Computed values

Formula	Symmetry	System	Method	Result
CsTi4W6In4	P4/mmm	-	r2SCAN+rVV10	atomic volume 22.0 Å^3/atom
Sr2GeNbO6	Fm-3m	neutral O monovacancy (V_O), O-rich	r2SCAN	defect formation enthalpy ΔH_f 4.73 eV
Li2ThI6	P-31m	-	r2SCAN+rVV10	crystallographic density D_x 5.08 g/cc; decomposition energy ΔE_d (compound minus competing phases) 38 meV/atom; cohesive energy 3.39 eV atom⁻¹
Ba4Ge3O10	C2/c	-	r2SCAN	crystallographic density D_x 5.37 g/cc; decomposition energy ΔE_d (compound minus competing phases) 39 meV/atom; cohesive energy 5.39 eV atom⁻¹
CuSc3GeS7	R-3	-	r2SCAN	atomic volume 21.1 Å^3/atom
lutetium carbodiimide	C2/m	-	r2SCAN	crystallographic density D_x 4.80 g/cc; decomposition energy ΔE_d (compound minus competing phases) 55 meV/atom; cohesive energy 6.32 eV atom⁻¹
Cu3Ir4O12	Im-3	-	r2SCAN	atomic volume 10.5 Å^3/atom
B5C2N5	P-1	-	the study of doping limits (r2SCAN+rVV10, against HSE06's band edges)	p-type pinning level E_pin − E_VBM -1.46 eV; E_C − E_F at the n-type doping limit -0.75 eV; larger of the n-type and p-type doping limits -0.75 eV
Pb3S2F2	I213	-	HSE06	theoretical band gap E_g 2.63 eV
Zr3C2Te	P-3m1	-	r2SCAN	atomic volume 16.6 Å^3/atom
RuNb8O9	Pmmm	-	r2SCAN	atomic volume 12.3 Å^3/atom
InAl3Sb4	I-42m	-	HSE06	theoretical band gap E_g 1.60 eV